Crystal  Space group  Functional  Result
ZrCrB  P4/nmm  r2SCAN  largest spin moment within a sphere 0.24 μB
cesium zinc manganese chloride CsZnMnCl5  C2/c  HSE06  calculated least direct gap 5.09 eV